- IrPt [P4/mmm]: r2SCAN N(E) within ~0.4 eV of E_F 1.231 states/eV per atom, unscreened plasma energy averaged over polarisation directions 8.819 eV, ab-plane unscreened plasma frequency 8.597 eV, c-axis unscreened plasma energy 9.247 eV, direction-averaged ρλ 3.960 10⁻¹⁶ Ω m², in-plane ρλ product 4.209 10⁻¹⁶ Ω m²